Formula	Symmetry	System	Functional	Remark	Result
4H-SiC	P63mc	interstitial P, 4H polytype, charge +1, no free-carrier scattering, 1e20 defects/cm³, averaged over directions	r²SCAN + T-matrix and Boltzmann transport	this method missed its lab check on dopants that give free carriers; the defect's scattering is probably a little low	reduction of the lattice thermal conductivity at 300 K 63 %; added thermal resistivity at 300 K 4.0 m K/kW
SiF2 adsorbed on amorphous SiO2 with 4.1 OH per nm²	-	coverage 0.69 per nm², intact	rev-vdW-DF2//r²SCAN+rVV10	the same calculation in r2SCAN+rVV10 missed its lab check; one small patch, and a learned potential made the glass; the surface is metastable, as it has a lower form; at best metastable, as a reacted form is lower in r2SCAN+rVV10	adsorption energy (negative if bound) -0.69 eV
wurtzite AlN with Ca on 16.7% of the cation sites and Zr on 16.7% of the cation sites	-	(0001) film at +1% biaxial strain, one quasi-random Al32Ca8Zr8N48 cell	LDA	the same calculation in r2SCAN+rVV10 missed its lab check	optical permittivity perpendicular to c 5.57; optical permittivity along c 5.78
the reaction Al(CH3)* → Al* + CH3* on Al/Ir-terminated IrAl(110)	-	-	harmonic transition-state theory on optB88-vdW//rev-vdW-DF2	the same calculation in rev-vdW-DF2 missed its lab check on barriers; the barrier may be too low, as DFT didn't follow the whole path	log10 of the forward rate constant in s⁻¹ (200 °C) -5.1; log10 of the forward rate constant in s⁻¹ (300 °C) -2.0; log10 of the forward rate constant in s⁻¹ (400 °C) 0.1; log10 of the backward rate constant in s⁻¹ (300 °C, per site at unit coverages) 6.2
polar orthorhombic HfO₂	Pca2₁, orthorhombic	vacancy–vacancy defect pair (Vac_O–Vac_O), charge +1, spin 1/2, on the O site with 3 Hf at a mean 2.10 Å and the O site with 4 Hf at a mean 2.18 Å, about C1 symmetry, nucleus: Hf with 6 O at 2.04 to 2.22 Å, 6.5 Å from the atom with the most spin	HSE06	the electron may be partly the host's own	net spin on the atom (in its Voronoi cell) 0.096 electrons; net s spin on the atom (in its PAW sphere) 0.002 electrons; net p spin on the atom (in its PAW sphere) 0.003 electrons; net d spin on the atom (in its PAW sphere) 0.042 electrons
reaction Rh(cod)* + O* → Rh* + cyclo[CH(O)CH2CH2CHCHCH2CH2CH]* on Rh(111)	-	cod: 1,5-cyclooctadiene	optB88-vdW//rev-vdW-DF2	the same calculation in rev-vdW-DF2 missed its lab check; a much lower path may exist; only an estimate, as no saddle converged	activation barrier from the separately adsorbed reactants 2.49 eV
amorphous InGaZnO4 (cooled at 3 K/ps)	-	O atom (bonded to 1 In, 1 Ga and 1 Zn; 2.89 Å from the defect) at an O vacancy (charge +2; the missing O was bonded to 1 In, 1 Ga and 2 Zn; nearest metals Zn at 2.2 Å, In at 2.5 Å, Ga at 2.7 Å, Zn at 3.0 Å and In at 3.5 Å)	r2SCAN	not checked against measurements; a learned potential made the glass; includes a lasting rearrangement of the glass; without the cell's charged background, about 0.2 eV higher per unit of positive charge; with the core hole its sign may differ	initial-state O 1s binding-energy shift (relative to its element's mean in the defect-free film) -0.18 eV; initial-state O 1s binding-energy shift (relative to the same atom without the defect) 0.11 eV
amorphous In-Ga oxide (In:Ga = 3:1)	-	O atom (bonded to 2 In and 1 Ga; 3.21 Å from the defect) at an O vacancy (charge +2; the missing O was bonded to 3 In and 1 Ga; nearest metals In at 2.4 Å, In at 2.4 Å, In at 2.7 Å, Ga at 3.0 Å and Ga at 3.5 Å)	LAK on r²SCAN geometries	such values missed their lab check; a learned potential made the glass; includes a lasting rearrangement of the glass	quadrupole coupling C_Q of ¹⁷O 4.85 MHz
aqueous [TiO(C₃H₂O₄)(H₂O)₃] complex	-	octahedral, singlet, ligand bound by 2 carboxyl O; ligand, in any protonation state: malonate	ωB97M-V/SMD//B3LYP-D4 with 12 explicit outer waters	-	total intrinsic atomic orbital charge on the outer waters 0.22 e
gaseous methoxo(methyl)bis(methylcyclopentadienyl)hafnium (Hf(MeCp)2Me(OMe))	-	Hf atom (bonded to O and 11 C), free molecule	HSE06 ΔSCF on r²SCAN+rVV10 geometries	its lab check passed, but lacked some of these elements; less sure for a transition metal in a compound	core-level Hf 4f7/2 binding-energy shift (relative to Hf bonded to 4 Cl in gaseous HfCl4) -3.58 eV
O-site vacancy in amorphous quaternary In–Ga–Zn–O, In:Ga:Zn = 10:1:1	-	mean across 8 O positions with 3-fold coordination by In	HSE06	a learned potential made the glass; probably too shallow; leaves out levels buried in the valence band; some of its traps are shallow in r2SCAN, and may ionise in a larger cell	filled Kohn-Sham defect level relative to the conduction band minimum (charge 0) -0.79 eV
Rh₇La₂	R-3m, rhombohedral	cell and coordinates from the r²SCAN meta-GGA	LAK	-	product ρλ of resistivity and mean free path (constant mean free path, along a) 11.1 ×10⁻¹⁶ Ω m²; product ρλ of resistivity and mean free path (constant mean free path, along c) 22.0 ×10⁻¹⁶ Ω m²; product ρλ of resistivity and mean free path (constant mean free path, from the conductivity's mean over directions) 13.3 ×10⁻¹⁶ Ω m²